a shorted capacitor of polar (Pca21) Hf0.5Zr0.5O2 (001) between Si-ended CoSi2(001) electrodes (8 cation planes thick, ordered alloy, fluorite-type CoSi2 strained to fit the film, abrupt single-domain model, polarization counted from cubic fluorite, with 1/2 O removed and 1/2 N added for each outermost cation at its top interface, at the top electrode) was studied in r²SCAN+rVV10 (remark: this method missed its lab check; the electrode is strained by up to 5.1%; includes any change in the interface's bonding), where its change in the electron barrier on polarization switching (pointing away from the electrode minus toward it) equals -0.50 eV and its effective screening length equals -0.039 Å. Within r²SCAN+rVV10, a shorted capacitor of polar (Pca21) Hf0.5Zr0.5O2 (001) between Ti-ended TiN(111) electrodes (8 cation planes thick, ordered alloy, rock-salt TiN strained to fit the film, single domain, polarization counted from cubic fluorite, with Sn in place of all the outermost cations at its top interface, at the bottom electrode) (remark: this method missed its lab check; an interface reacted; includes any change in the interface's bonding) is found to have a change in the electron barrier on polarization switching (pointing away from the electrode minus toward it) of 0.38 eV and an effective screening length of 0.039 Å.